Calculations on SrAgPb (P-62m, no. 189) with DFT-PBEsol yield a volume per atom of 27.2 Å^3/atom.